Within r2SCAN+rVV10, substitutional La on the Ge site in cristobalite-like germanium(IV) selenide (I-42d, No. 122) is found to have a shortest La–Se separation, defect charge +1 of 2.84 angstrom, a Δr(La) from the lattice site, q = +1 of 2.21 angstrom, a shortest La–Se separation, defect charge 0 of 2.82 angstrom, a Δr(La) from the lattice site, q = 0 of 1.65 angstrom, a shortest La–Se separation, defect charge -1 of 2.82 angstrom and a Δr(La) from the lattice site, q = -1 of 1.18 angstrom.